First-principles data

With HISS, we obtain for Al on Ga's site with added H near the interface of amorphous SiO2 on amorphous InGaZnO4 (model 2) (2.3 Å into the amorphous InGaZnO4 from interface 1) (remark: one site in one model; not checked against measurements) a ΔE_pass relative to H2 molecules, EF at mid-gap of a-InGaZnO4 (negative = exothermic) of -1.89 eV.